[DFT-HSE06] ZnSeO3 (Pnma, no. 62): net magnetic moment = 0.00 μB/atom
[r2SCAN+rVV10] CsPbPSe4 (Pnma): volume = 31.1 Å³/atom
[DFT-PBE] BaCeNi2Si2 (P-3m1, no. 164): density = 5.84 g/cm³, energy above competing phases = 144 meV/atom, cohesive energy = 4.69 eV/atom, states at Fermi level = 1.34 per eV per atom
[HSE06, on the structure from r2SCAN, of the electrons alone, at long wavelengths] CdSnTeO6 (P312, no. 149): birefringence in HSE06 = 0.146, refractive index in HSE06 = 1.910
[DFT-r2SCAN] Bi2InAlSe6 (R3m, no. 160): electronic permittivity by r2SCAN = 12.14
[DFT-r2SCAN] LaPdIn2 (Cmcm, no. 63): highest vibration at Γ, without the longitudinal shift = 154 cm⁻¹, lowest optical vibration = 67 cm⁻¹, frequency of La in step with its own copies = 98 cm⁻¹
[phonons alone in PBEsol, at 300 K] CuS2 (Pa-3): mean free path of electrons at 300 K = 4.6 nm
[DFT-PBE] IrGaSi (F-43m, no. 216): formation energy = -0.38 eV/atom